First-principles data

SnAlMg4 in P4/mmm; r²SCAN; density of states within about 0.2 eV of the Fermi level 0.331 states/eV per atom
SnZnSb2 in I-42d, -1% uniaxial strain along [110]; r²SCAN; volume 31.4 Å³ per atom
HfLi2Sr2Se5 in C2/m; HSE; calculated band gap 1.51 eV
RhSbO4 in Cmmm; HSE (remark: doubtful); calculated band gap 1.30 eV
AlPt2Sc3 in Immm; r²SCAN+SOC; formation energy -1.09 eV per atom
Nb3AsP2 in P-6m2; r²SCAN+SOC; formation energy -1.00 eV per atom
LiTi2 in I4/mmm, on the lattice of Ti2Ag; GGA-PBEsol; density of states within about 0.2 eV of the Fermi level 0.747 states/eV per atom; mean Fermi velocity 3.126 10⁵ m/s
Zn2Ca3Na in P4mm; PET-OMat-S (machine-learned potential); elastic constant C44 13.09 GPa; Poisson's ratio (Hill average) 0.214; longitudinal speed of sound in a polycrystal 3.550 km/s; transverse speed of sound in a polycrystal 2.141 km/s; elastic Debye temperature 226.8 K
SnAg2MnTe4 in I-42m; r²SCAN; density of states within about 0.2 eV of the Fermi level 0.043 states/eV per atom; spin polarisation near the Fermi level 25.50 %; largest spin moment on one atom 4.504 μB
Pt9NiMn2 in P-3m1, +2.4% biaxial strain in the (0001) plane, other dimensions held; HSE; density of states within about 0.4 eV of the Fermi level 0.582 states/eV per atom; spin polarisation near the Fermi level -10.31 %; largest spin moment on one atom 4.428 μB
CsGeH3 in R3m; DD-r²SCANH; calculated smallest direct gap 3.053 eV
ScNaSeTe in R3m; PET-MAD-S 1.6+D3(BJ) (machine-learned potential); volume 25.1 Å³ per atom
Ga3Au4 in I4/mmm; HSE; formation energy -0.16 eV per atom
CuFeN in P4/nmm, at 12 GPa; HISS; calculated band gap 0.00 eV
ordered Sn0.125Ge0.125Si0.75 in R3; GFN1-xTB (tight binding); density of states within about 0.2 eV of the Fermi level 0.193 states/eV per atom
Sn2GeSTe2 in P3m1; GGA-PBEsol (remark: without LO-TO splitting); highest zone-center phonon 194 cm⁻¹
Ru2MoZr3 in P4/mmm; r²SCAN; volume 17.7 Å³ per atom
ordered Hg0.25Cd0.75O in Pmmm, +3% uniaxial strain along [010]; r²SCAN; volume 13.5 Å³ per atom
Au2LaCa in Fm-3m; r²SCAN; electron-phonon coupling constant λ 0.500; electrons' mean free path at 300 K 5.453 nm
Nb2W4C3Si3 in P3m1; PET-MAD-S 1.6 (machine-learned potential); bulk modulus 235 GPa
BeCd3SeTe3 in Pmm2; GGA-PBEsol; lowest optical phonon at the zone centre (negative if imaginary) 36.04 cm⁻¹
Al2Ga3N4P in R3m, -0.5% biaxial strain in the (10-10) plane; HSE; calculated band gap 0.00 eV
In2Ga2AsP2Sb in P2, -1% biaxial strain in the (100) plane; r²SCAN; lowest optical phonon at the zone centre (negative if imaginary) 57.16 cm⁻¹
Al4TeSe2S in Pm; HSE06+D3(BJ); calculated band gap 1.60 eV
ordered PdAl0.75In1.25 in P-43m; DFT-LDA; density of states within about 0.4 eV of the Fermi level 0.388 states/eV per atom; energy of mixing from PdAl2 and PdIn2 in the Fm-3m structure 47.16 meV/atom
Pb2Sn2TeS2Se in Cm; HSE (remark: doubtful); electron effective mass 0.14 electron masses
ordered MgS0.6Se0.4 in I-4m2; r²SCAN+D3(BJ); mean electronic relative permittivity 3.969; long-wavelength refractive index (mean over directions) 1.992; birefringence (extraordinary less ordinary index) -0.002
CoAu2AgIn in P3m1; GGA-PBEsol; transverse speed of sound in a polycrystal 1.392 km/s; elastic Debye temperature 179.4 K
BaScSi in P4/nmm; HISS; density of states within about 0.2 eV of the Fermi level 0.760 states/eV per atom
MgSrS2O8 in P-3m1; HSE06+BSE; binding energy of the lowest direct exciton 1.194 eV; refractive index at 589 nm with excitons 1.648
Nb2Ti2CN2 in Imm2; r²SCAN; phonon-limited resistivity at 300 K 48.3 μΩ cm
Al2SSe2 in Cm; DFT-LDA (remark: doubtful); electron effective mass 0.23 electron masses